{"formula": "Be2PN3", "sg": "Cmc21, No. 36", "xc": "r2SCAN+rVV10", "modulus of rigidity [GPa]": 195, "Young's modulus of elasticity [GPa]": 459}
{"formula": "(011) Cs3ReO5 surface", "sg": "P212121, No. 19", "xc": "r2SCAN", "surface formation energy [J/m^2]": 0.18}
{"formula": "AlSi2C2N", "sg": "P3m1", "xc": "r2SCAN", "crystal density [g/cm^3]": 3.23, "formation energy ΔEcp relative to the most competing phases [meV per atom]": 36, "E_coh per atom [eV/atom]": 6.20}
{"formula": "TaInAsSe", "sg": "P3m1, No. 156", "xc": "r2SCAN+rVV10", "largest local moment [μ_B]": 0.15, "μ0M [T]": 0.04, "absolute spin polarisation at the Fermi level [%]": 17}
{"formula": "NaPb2Mn2V3O12", "sg": "I-42d, No. 122", "xc": "r2SCAN+U", "largest local moment [μ_B]": 4.18, "μ0M [T]": 0.00, "energy change from FM to the most stable non-FM ordering [meV per magnetic atom]": -1}
{"formula": "HgAs", "sg": "P-3m1", "xc": "r2SCAN+rVV10", "modulus of rigidity [GPa]": 12, "Young's modulus of elasticity [GPa]": 32}
{"formula": "CrRh3O6", "sg": "Pc, No. 7", "xc": "r2SCAN", "bulk modulus [GPa]": 255}
{"formula": "(100) TiSn3O8 surface", "sg": "Pc, No. 7", "xc": "r2SCAN", "surface formation energy [J/m^2]": 1.36}
{"formula": "Ba5SrTe2O12", "sg": "I41/a", "case": "temperature: 400", "xc": "r2SCAN+rVV10", "r2SCAN Boltzmann-transport lattice thermal conductivity κl along the best-conducting direction at 400 K [W/m-K]": 0.70, "Tr(κL)/3 of the isotopically pure material at 400 K (BTE, r2SCAN functional) [W/m-K]": 0.66, "proportion of heat-carrying phonon scattering due to four-phonon interactions in an r2SCAN BTE calculation at 400 K [%]": 21.4, "r2SCAN BTE mean free path Λ50 at 50% thermal conductivity accumulation at 400 K [nm]": 2.4, "κph,a (400 K, r2SCAN BTE) [W/m-K]": 0.70, "phonon thermal conductivity along b at 400 K from r²SCAN Boltzmann transport calculations [W/m-K]": 0.70}
{"formula": "BaMg2Bi2", "sg": "Pnma, No. 62", "xc": "r2SCAN", "modulus of rigidity [GPa]": 18, "Young's modulus of elasticity [GPa]": 46}
{"formula": "Bi4Ni2O9", "sg": "P21/c, No. 14", "xc": "r2SCAN+U", "computed Eg (direct) [eV]": 1.57}
{"formula": "3R-CuAlO2", "case": "temperature: 300, grain: 20", "xc": "HSE06", "c-axis lattice thermal conductivity at 300 K from the Boltzmann transport equation with HSE06 [W/m-K]": 76.60, "experiment": "thermal conductivity = 3.5 W/(m K) (delafossite, 298 K)"}